Simulation summary

An In atom (with a share of the trapped electrons; neighbours O at 2.20, 2.25, 2.26 and 2.35 Å; nearest metal Zn at 2.76 Å; 1.75 Å from the defect) at an O vacancy (charge 0; the missing O was bonded to 1 In, 1 Ga and 1 Zn; nearest metals In at 1.8 Å, Zn at 1.9 Å, Ga at 2.3 Å, In at 2.9 Å and In at 3.5 Å) in InGaZnO4 with an amorphous structure was studied in HSE06 on r2SCAN geometries (remark: such values missed their lab check, which had only other elements; a learned potential made the glass), where its ¹¹⁵In quadrupolar coupling constant C_Q equals -253 MHz and its EFG asymmetry parameter η equals 0.28.